DFT results

With HSE06 on r2SCAN+rVV10 geometries, we obtain for tetragonal (P42/nmc) HfO2 co-doped with 12.5 at.% Gd and 12.5 at.% Nb (cation basis) (fully relaxed, single Hf24Gd4Nb4O64 SQS) (remark: the same calculation in r2SCAN+rVV10 missed its lab check) an energy referenced to the polar Pca21 structure of -8.5 meV per formula unit.
With PBEsol ΔSCF on r2SCAN+rVV10 geometries, we obtain for an Al atom (bonded to 2 C and Cl) of intact adsorbed AlMe2Cl on clean Al(111) surface (adsorption density 0.91 nm⁻²) (remark: not checked against measurements) an Al 2p3/2 binding energy shift relative to Al bonded to 2 C and Cl in gas-phase AlMe2Cl, with the work function of the adsorbate-free surface added of -3.35 eV.
With RPBE, we obtain for a single Ir adatom at an A step (with a square microfacet), with Ru in every second site of its edge, of Ir(111) (remark: the same calculation in r2SCAN+rVV10 missed its lab check on metal adatoms; the added element's arrangement is assumed) a ΔE_ads at the bottom of the step, from the free atom (negative for exothermic adsorption) of -6.189 eV.
With ωB97M-V/SMD//B3LYP-D4, we obtain for the reaction of the F⁻ anion with SiHF2–GeH3 (model compound for SiGe) that cleaves the Si–Ge linkage in water (3 extra explicit H2O, [etchant] = 1 M, associative pathway) (remark: this method missed its lab check; in ωB97M-V/SMD it lies below a neighboring minimum, so is no barrier from that side) a Gibbs energy at 25 °C of the second transition state, where the silicon–oxygen bond forms, referenced to infinitely separated reactants of 17.0 kJ/mol and a ΔG(isolated reactants → TS4 with 2 H transfers) at 25 °C of 7.2 kJ/mol.
With B2GP-PLYP-D3(BJ)//ωB97X-D3(BJ), we obtain for the electron-attachment-induced cleavage of vapor-phase CCl2I2 into neutral CClI2 and the atomic chlorine anion (remark: not checked against measurements) a minimum energy thermochemically required for the reaction at 0 K of -0.72 eV.
With rev-vdW-DF2//r2SCAN+rVV10, we obtain for the reaction Hf(NMe2)4 → C8H23HfN4* + H* (by C-H scission; Hf(NMe2)4 = tetrakis(dimethylamido)hafnium) at a full inhibitor layer of 3-hexyne (bound by hexyne → C6H9* + ½ H2; 2.7 per nm²) on bare Cu(111) (1.48 nm² cell) (remark: not checked against measurements; an unconfirmed saddle; the inhibitors move aside, over an unknown barrier) a ΔE‡ relative to the separated reactants of 0.96 eV and a reaction barrier from the adsorbed state of 1.51 eV.
Calculations on an iron substitutional on indium (FeIn) in bixbyite diindium trioxide in Ia-3, No. 206 (+2 charge state, spin-3/2, at the In site with 6 O neighbors at an average distance of 2.18 Å, near-S6 symmetry) with DD-PBE0 on HSE06 geometries yield a total spin-up minus spin-down population of the Fe atoms of 3.19 electrons, a total spin-up minus spin-down population of the In atoms of 0.05 electrons and a total spin-up minus spin-down population of the O atoms of -0.24 electrons.
With BEEF-vdW on rev-vdW-DF2 geometries, we obtain for an ordered monolayer of the carboxylic acid C3H6O2 (R-COOH → RCOO* + H*, R = ethyl, H* on a surface anion) on pristine α-Al2O3(0001) (Γ = 5.11 molecules nm⁻², 1/cell) (remark: this kind of calculation missed its lab check; such changes were mostly too negative) a WF shift vs. uncoated substrate (flat-band vacuum-level step) of -0.50 eV.